DFT results

scalar-relativistic r2SCAN gives a free pair of neutral krypton and zirconium atoms (lowest electronic state found, head-on collision, by centre-of-mass energy) (remark: not checked against measurements) a distance of closest approach (at 300 eV) of 0.895 Å, a distance of closest approach (at 1000 eV) of 0.634 Å and a distance of closest approach (at 3000 eV) of 0.4543 Å.